DFT results

Y4Cu2S [C2/m] / r2SCAN meta-GGA / volume dependence of the magnetic moment, ∂ln m/∂ln V 0.71 / incompressibility K 68.7 GPa
Mg3Hf2In3 [Pmmm] / r2SCAN meta-GGA / mean Bader basin volume V_Bader of Mg 7.1 Å³ / mean Bader basin volume V_Bader of Hf 26.5 Å³ / mean Bader basin volume V_Bader of In 31.3 Å³
ordered Na0.5Li0.5FeSi2O6 [C2] / r2SCAN+U / average Bader charge of Na 0.89 e / average Bader charge of Li 0.92 e / average Bader charge of Fe 2.00 e / average Bader charge of Si 3.33 e / average Bader charge of O -1.60 e
PrB6 [Pm-3m] / r2SCAN meta-GGA / partial DOS of Pr 5d states at EF per eV and Pr atom 0.34 / partial DOS of B 2p states at EF per eV and B atom 0.056
Bi2TeS2 [R-3m] / r2SCAN+rVV10 / volume per atom 29 Å³/atom
Sr2CoPtN [P4/mmm] / r2SCAN meta-GGA / Co–N nearest-neighbor distance 1.78 Å / Sr–N nearest-neighbor distance 2.67 Å / Sr–Pt nearest-neighbor distance 3.20 Å
δ-Cd(IO3)2 / HSE06 hybrid DFT / computed bandgap 4.7 eV
KSr2BiF8 [I4/mmm] / r2SCAN meta-GGA / principal EFG component Vzz at the K site 1.26 ×10²¹ V/m² / EFG asymmetry parameter η at the K site 0.00 / modulus of the potassium nuclear quadrupole coupling e²Qq/h 1.83 MHz / highest K NQR frequency 0.916 MHz / principal EFG component Vzz at the Sr site 0.80 ×10²¹ V/m² / EFG asymmetry parameter η at the Sr site 0.00